We ran TASK on r2SCAN+rVV10 geometries on 2H-MoTe2 (space group P63/mmc) with Re replacing 4.17% of the Mo atoms (5.4×10²⁰ cm⁻³) (bulk layered crystal, periodic array of neutral dopants, at the undoped r2SCAN+rVV10 lattice, site symmetry mm2, no spin-orbit coupling) (remark: not checked against measurements; another form is close in energy, and other methods may prefer it) and found that its magnetic moment per dopant atom is 1 μ_B, its magnetic moment of the rhenium atom is 0.62 μ_B and its local magnetic moment on the neighbors of Re is -0.06 μ_B.
When C2/m β-Ga2O3 with 8.33% Nb-for-Ga substitution (3.2×10²¹ dopants per cm³) (neutral dopant in a periodic supercell, site coordinated by 6 O, undoped r2SCAN lattice parameters, C_s site symmetry, without SOC) is calculated with HSE06 on r2SCAN geometries (remark: not checked against measurements), the magnetic moment per dopant atom is 1.98 μ_B, the magnetic moment of the niobium atom is 1.51 μ_B and the local magnetic moment on the neighbors of Nb is 0.03 μ_B.
When hexagonal ZnO (P63mc) in which Mo substitutes for 2.08% of the Zn (dopant concentration 8.8×10²⁰ cm⁻³) (periodically doped with neutral impurities, r2SCAN cell parameters from before doping, excluding SOC) is calculated with r²SCAN (remark: not checked against measurements), the magnetic moment per dopant atom is 2.02 μ_B, the magnetic moment of the molybdenum atom is 1.64 μ_B and the local magnetic moment on the neighbors of Mo is 0.16 μ_B.
When InGaZnO4 (R3m) with Nb on 11.1% of the Ga sites (1.4×10²¹ cm⁻³) (crystal with Ga and Zn in separate layers, periodic array of neutral dopants, at the undoped r2SCAN lattice, site symmetry m) is calculated with r²SCAN (remark: not checked against measurements; another form is close in energy, and other methods may prefer it), the magnetic moment per dopant atom is 1.01 μ_B, the mean linear eigenstrain of the cell is 0.551 %, the lattice strain Δc/c₀ at zero stress is 0.475 %, the linear strain transverse to c on releasing the cell constraint is 0.589 %, the doping-induced linear strain coefficient β (ε = βN) is 4.04 Å3 and the calculated band gap change due to dopant-induced lattice strain alone is -0.062 eV.
When InGaZnO4 (R3m) with W on 25% of the Zn sites (3.1×10²¹ cm⁻³) (crystal with Ga and Zn in separate layers, periodic array of neutral dopants, at the undoped r2SCAN lattice, site symmetry m, no spin-orbit coupling) is calculated with HSE06 on r2SCAN geometries (remark: not checked against measurements; another form is close in energy, and other methods may prefer it), the magnetic moment per dopant atom is 2.89 μ_B, the magnetic moment of the tungsten atom is 2.07 μ_B and the local magnetic moment on the neighbors of W is 0.14 μ_B.
When Re-doped 2H-MoSe2 (P63/mmc, 12.5% of Mo sites substituted, 2.0×10²¹ cm⁻³) (layered bulk, neutral dopants in a periodic supercell, undoped r2SCAN+rVV10 lattice parameters, without SOC) is calculated with LAK on r2SCAN+rVV10 geometries (remark: not checked against measurements), the magnetic moment per dopant atom is 0.93 μ_B, the magnetic moment of the rhenium atom is 0.52 μ_B and the local magnetic moment on the neighbors of Re is -0.01 μ_B.
We ran r²SCAN on the P63mc phase of GaN incorporating 1.2×10²¹ Zn atoms per cm³ in place of 2.78% of its Ga atoms (periodically repeated neutral impurity with 3m point symmetry, at the pure host's r2SCAN lattice constants) (remark: not checked against measurements; the moment in the relaxation may come from a coarse k-mesh) and found that its magnetic moment per dopant atom is 0.22 μ_B.
When SiGe (F-43m) with N replacing 3.7% of the Ge atoms (8.7×10²⁰ cm⁻³) (long-range-ordered alloy, periodic impurities in the neutral charge state, lattice vectors from r2SCAN before doping, defect point group 3m, SOC off) is calculated with HSE06 on r2SCAN geometries (remark: not checked against measurements; another form is close in energy, and other methods may prefer it), the magnetic moment per dopant atom is 0.99 μ_B, the magnetic moment of the nitrogen atom is 0.06 μ_B and the local magnetic moment on the neighbors of N is 0.24 μ_B.
We ran r²SCAN on Ga-substituted 4H-SiC (P63mc, dopant concentration 7.6×10²⁰ cm⁻³, 1.56% of C positions) (charge-neutral periodic doping, hexagonal site bonded to 4 silicon atoms, cell fixed to the undoped r2SCAN lattice, dopant site symmetry 3m, no spin-orbit interaction) (remark: not checked against measurements; another form is close in energy, and other methods may prefer it) and found that its magnetic moment per dopant atom is 1 μ_B, its magnetic moment of the gallium atom is 0.22 μ_B and its local magnetic moment on the neighbors of Ga is 0.17 μ_B.
We ran LAK on r2SCAN geometries on the P63mc phase of ZnO incorporating 2.6×10²¹ Nb atoms per cm³ in place of 6.25% of its Zn atoms (periodically doped with neutral impurities, r2SCAN cell parameters from before doping, excluding SOC) (remark: not checked against measurements) and found that its magnetic moment per dopant atom is 2.04 μ_B, its magnetic moment of the niobium atom is 1.51 μ_B and its local magnetic moment on the neighbors of Nb is 0.12 μ_B.
We ran r²SCAN on hexagonal GaN (P63mc) in which Si substitutes for 1.39% of the N (dopant concentration 6.1×10²⁰ cm⁻³) (periodically doped with neutral impurities, r2SCAN cell parameters from before doping, excluding SOC) (remark: not checked against measurements) and found that its magnetic moment per dopant atom is 1 μ_B, its magnetic moment of the silicon atom is 0.18 μ_B and its local magnetic moment on the neighbors of Si is 0.15 μ_B.
When 4H-SiC:In (P63mc, [In] = 1.3×10²¹ cm⁻³, 2.78% of Si sites) (charge-neutral periodic doping, hexagonal site bonded to 4 carbon atoms, cell fixed to the undoped r2SCAN lattice, dopant site symmetry 3m, no spin-orbit interaction) is calculated with LAK on r2SCAN geometries (remark: not checked against measurements; another form is close in energy, and other methods may prefer it; its carriers are neither clearly free nor bound), the magnetic moment per dopant atom is 0.93 μ_B, the magnetic moment of the indium atom is 0.09 μ_B and the local magnetic moment on the neighbors of In is 0.30 μ_B.
We ran TASK on r2SCAN+rVV10 geometries on 2H-MoSe2 (P63/mmc) with Br on 1.56% of the Se sites (5.0×10²⁰ cm⁻³) (bulk layered crystal, periodic array of neutral dopants, at the undoped r2SCAN+rVV10 lattice, no spin-orbit coupling) (remark: not checked against measurements; its carriers are neither clearly free nor bound) and found that its magnetic moment per dopant atom is 0.97 μ_B, its magnetic moment of the bromine atom is 0.03 μ_B and its local magnetic moment on the neighbors of Br is 0.96 μ_B.
When 7.6×10²⁰ cm⁻³ In-doped SiC (polytype 3C, F-43m, Si-site dopant fraction 1.56%) (periodically doped with neutral impurities, r2SCAN cell parameters from before doping, excluding SOC) is calculated with LAK on r2SCAN geometries (remark: not checked against measurements; its carriers are neither clearly free nor bound), the magnetic moment per dopant atom is 0.95 μ_B, the magnetic moment of the indium atom is 0.08 μ_B and the local magnetic moment on the neighbors of In is 0.26 μ_B.
When 2H-WS2 (P63/mmc) with Cl on 1.56% of the S sites (5.7×10²⁰ cm⁻³) (bulk layered crystal, periodic array of neutral dopants, at the undoped r2SCAN+rVV10 lattice, no spin-orbit coupling) is calculated with TASK on r2SCAN+rVV10 geometries (remark: not checked against measurements; its carriers are neither clearly free nor bound), the magnetic moment per dopant atom is 0.91 μ_B, the magnetic moment of the chlorine atom is 0.04 μ_B and the local magnetic moment on the neighbors of Cl is 0.62 μ_B.
When the P63mc phase of GaN incorporating 1.2×10²¹ Ge atoms per cm³ in place of 2.78% of its N atoms (periodically doped with neutral impurities, r2SCAN cell parameters from before doping, excluding SOC) is calculated with TASK on r2SCAN geometries (remark: not checked against measurements), the magnetic moment per dopant atom is 1 μ_B, the magnetic moment of the germanium atom is 0.27 μ_B and the local magnetic moment on the neighbors of Ge is 0.15 μ_B.
When hexagonal GaN (P63mc) in which Cd substitutes for 1.39% of the Ga (dopant concentration 6.1×10²⁰ cm⁻³) (periodically doped with neutral impurities, r2SCAN cell parameters from before doping, excluding SOC) is calculated with LAK on r2SCAN geometries (remark: not checked against measurements; its carriers are neither clearly free nor bound), the magnetic moment per dopant atom is 0.70 μ_B, the magnetic moment of the cadmium atom is 0.03 μ_B and the local magnetic moment on the neighbors of Cd is 0.26 μ_B.
We ran r²SCAN on 4H-SiC (P63mc) with Bi on 2.78% of the C sites (1.3×10²¹ cm⁻³) (periodic array of neutral dopants, site beside 4 Si (hexagonal), at the undoped r2SCAN lattice, site symmetry 3m, no spin-orbit coupling) (remark: not checked against measurements; another form is close in energy, and other methods may prefer it) and found that its magnetic moment per dopant atom is 0.55 μ_B, its magnetic moment of the bismuth atom is 0.00 μ_B and its local magnetic moment on the neighbors of Bi is 0.06 μ_B.
We ran LAK on r2SCAN geometries on In2O3 (cubic, Ia-3) with 6.25% W occupancy of the In sublattice (1.9×10²¹ cm⁻³) (neutral dopant in a periodic supercell, site coordinated by 6 O, undoped r2SCAN lattice parameters, site symmetry 2, without SOC) (remark: not checked against measurements; another form is close in energy, and other methods may prefer it) and found that its magnetic moment per dopant atom is 1.97 μ_B, its magnetic moment of the tungsten atom is 1.52 μ_B and its local magnetic moment on the neighbors of W is 0.04 μ_B.
We ran r²SCAN on nitrogen-doped silicon (Fd-3m) with a substitutional dopant concentration of 9.2×10²⁰ cm⁻³ (1.85 at.%) (non-SOC calculation, ordered array of charge-neutral dopants, undoped r2SCAN cell parameters, dopant point group 3m) (remark: not checked against measurements; another form is close in energy, and other methods may prefer it) and found that its magnetic moment per dopant atom is 0.97 μ_B, its magnetic moment of the nitrogen atom is 0.07 μ_B and its local magnetic moment on the neighbors of N is 0.23 μ_B.
We ran r²SCAN on tellurium-doped silicon (Fd-3m) with a substitutional dopant concentration of 2.3×10²⁰ cm⁻³ (0.463 at.%) (periodically repeated neutral impurity with -43m point symmetry, at the pure host's r2SCAN lattice constants) (remark: not checked against measurements; the moment in the relaxation may come from a coarse k-mesh) and found that its magnetic moment per dopant atom is 0.10 μ_B.
We ran TASK on r2SCAN geometries on GaAs (space group F-43m) doped with C to 1.4×10²¹ cm⁻³ (6.25% substitution of Ga) (periodically doped with neutral impurities, r2SCAN cell parameters from before doping, excluding SOC) (remark: not checked against measurements; its carriers are neither clearly free nor bound) and found that its magnetic moment per dopant atom is 0.27 μ_B, its magnetic moment of the carbon atom is 0.04 μ_B and its local magnetic moment on the neighbors of C is 0.06 μ_B.
We ran r2SCAN on r2SCAN+rVV10 geometries on V-doped 2H-WS2 (P63/mmc, 12.5% of W sites substituted, 2.3×10²¹ cm⁻³) (layered bulk, neutral dopants in a periodic supercell, undoped r2SCAN+rVV10 lattice parameters, without SOC) (remark: not checked against measurements) and found that its magnetic moment per dopant atom is 0.10 μ_B, its magnetic moment of the vanadium atom is 0.08 μ_B and its local magnetic moment on the neighbors of V is -0.01 μ_B.
We ran LAK on r2SCAN geometries on In-doped 3C-SiC (F-43m) with 3.12% of the Si sites substituted (1.5×10²¹ cm⁻³) (periodically doped with neutral impurities, r2SCAN cell parameters from before doping, excluding SOC) (remark: not checked against measurements; its carriers are neither clearly free nor bound) and found that its magnetic moment per dopant atom is 0.88 μ_B, its magnetic moment of the indium atom is 0.07 μ_B and its local magnetic moment on the neighbors of In is 0.24 μ_B.
When GaN (P63mc) with Cd on 2.08% of the Ga sites (9.2×10²⁰ cm⁻³) (periodic array of neutral dopants, at the undoped r2SCAN lattice, no spin-orbit coupling) is calculated with r²SCAN (remark: not checked against measurements), the magnetic moment per dopant atom is 0.54 μ_B, the magnetic moment of the cadmium atom is 0.02 μ_B and the local magnetic moment on the neighbors of Cd is 0.19 μ_B.
We ran HSE06 on r2SCAN geometries on 4H-SiC:B (P63mc, [B] = 1.3×10²¹ cm⁻³, 2.78% of C sites) (ordered array of neutral impurities on quasi-cubic (k) sites, 4 nearest-neighbor Si, pure host's r2SCAN lattice, local symmetry 3m, spin-orbit coupling neglected) (remark: not checked against measurements; another form is close in energy, and other methods may prefer it; its carriers are neither clearly free nor bound) and found that its magnetic moment per dopant atom is 1 μ_B, its magnetic moment of the boron atom is 0.18 μ_B and its local magnetic moment on the neighbors of B is 0.11 μ_B.
We ran TASK on r2SCAN+rVV10 geometries on Ta-doped 2H-WSe2 (P63/mmc, 12.5% of W sites substituted, 2.0×10²¹ cm⁻³) (layered bulk, neutral dopants in a periodic supercell, undoped r2SCAN+rVV10 lattice parameters, without SOC) (remark: not checked against measurements) and found that its magnetic moment per dopant atom is 0.18 μ_B, its magnetic moment of the tantalum atom is 0.03 μ_B and its local magnetic moment on the neighbors of Ta is 0.00 μ_B.
We ran r²SCAN on 4H-SiC (P63mc) with Al on 2.08% of the C sites (1.0×10²¹ cm⁻³) (periodic array of neutral dopants, site beside 4 Si (hexagonal), at the undoped r2SCAN lattice, site symmetry 3m, no spin-orbit coupling) (remark: not checked against measurements; another form is close in energy, and other methods may prefer it) and found that its magnetic moment per dopant atom is 1 μ_B, its magnetic moment of the aluminum atom is 0.14 μ_B and its local magnetic moment on the neighbors of Al is 0.19 μ_B.
When 4.5×10²⁰ cm⁻³ N-doped SiC (polytype 3C, F-43m, Si-site dopant fraction 0.926%) (non-SOC calculation, ordered array of charge-neutral dopants, undoped r2SCAN cell parameters, dopant point group 3m) is calculated with LAK on r2SCAN geometries (remark: not checked against measurements), the magnetic moment per dopant atom is 1 μ_B, the magnetic moment of the nitrogen atom is 0.20 μ_B and the local magnetic moment on the neighbors of N is 0.30 μ_B.
When tetragonal SnO2 (P42/mnm) with 6.25% of the Sn atoms replaced by Nb (1.7×10²¹ cm⁻³) (periodically doped with neutral impurities, r2SCAN cell parameters from before doping, excluding SOC) is calculated with TASK on r2SCAN geometries (remark: not checked against measurements; dopant states pin the Fermi level, so the carrier count is an estimate), the magnetic moment per dopant atom is 0.95 μ_B, the magnetic moment of the niobium atom is 0.76 μ_B and the local magnetic moment on the neighbors of Nb is -0.13 μ_B.
We ran HSE06 on r2SCAN geometries on InGaZnO4 in the R3m structure with 25% Nb occupancy of the Ga positions (dopant density 3.1×10²¹ cm⁻³) (gallium and zinc occupying different crystal layers, neutral dopant superlattice, r2SCAN cell parameters of the undoped host, site symmetry m (C_s), SOC excluded) (remark: not checked against measurements; another form is close in energy, and other methods may prefer it) and found that its magnetic moment per dopant atom is 1.26 μ_B, its magnetic moment of the niobium atom is 0.85 μ_B and its local magnetic moment on the neighbors of Nb is 0.04 μ_B.
We ran LAK on r2SCAN geometries on InGaZnO4 in the R3m structure with 25% Nb occupancy of the Zn positions (dopant density 3.1×10²¹ cm⁻³) (crystalline, Ga and Zn in distinct layers, ordered neutral dopants, lattice constants fixed at pristine r2SCAN values, SOC neglected) (remark: not checked against measurements) and found that its magnetic moment per dopant atom is 2.02 μ_B, its magnetic moment of the niobium atom is 1.51 μ_B and its local magnetic moment on the neighbors of Nb is 0.08 μ_B.